Simulation summary

Calculations on S_Te (10-fold site) in Tl5Te3 (I4/mcm) (site fraction 1/12) with SevenNet-0 (machine-learned potential) yield a substitution energy E_sub of 0.01 eV.
With WC, we obtain for N_O (site 2 of 5) in Y2VO5 (C2/c) (site fraction 1/20) (remark: doubtful: it includes the strain energy of another functional's geometry) a substitution energy E_sub of 2.07 eV.
With PET-OMat-S+D3(BJ) (machine-learned potential), we obtain for Bi substituting for Ta in ZnTa2O6 (P42/mnm) (1 in 8) a substitution energy E_sub of 7.36 eV.
Calculations on Si_As in In2AlAs2Sb (I-4m2) (site fraction 1/10) with HSE06 hybrid DFT (remark: doubtful) yield a substitution energy E_sub of 1.95 eV.
With r2SCAN+D3(BJ), we obtain for N_O (site 1 of 3) in K2S2O5 (P2_1/m) (site fraction 1/20) (remark: doubtful: it includes the strain energy of another functional's geometry) a substitution energy E_sub of 4.34 eV.
With MACE-MPA-0 (machine-learned potential), we obtain for Nb_Hf in MgSc2HfO6 (R3) (site fraction 1/4) a substitution energy E_sub of 2.40 eV.
Calculations on C_O (next to 1 Ir) in Ba2IrO4 (I4/mmm) (site fraction 1/20) with GAM (remark: doubtful: it includes the strain energy of another functional's geometry) yield a substitution energy E_sub of 5.19 eV.
With DFT (PBEsol), we obtain for P substituting for Te in Cs2PbTe2 (C2/c) (1 in 12) a substitution energy E_sub of 1.96 eV.
With r2SCAN+rVV10, we obtain for Mo substituting for Hf in HfS3 (P21/m) (1 in 8) a substitution energy E_sub of 3.88 eV.
Calculations on Ag_Au in Nb3Au2 (I4/mmm) (site fraction 1/10) with HSE06 hybrid DFT yield a substitution energy E_sub of 0.70 eV.
With r2SCAN meta-GGA, we obtain for Se_S (site 3 of 3) in alpha-gadolinium sesquisulfide (site fraction 1/24) (remark: doubtful: it includes the strain energy of another functional's geometry) a substitution energy E_sub of 0.51 eV.
With r2SCAN meta-GGA, we obtain for Li_Pd in CaPd4Sn2 (I4/mcm) (site fraction 1/16) a substitution energy E_sub of 0.04 eV.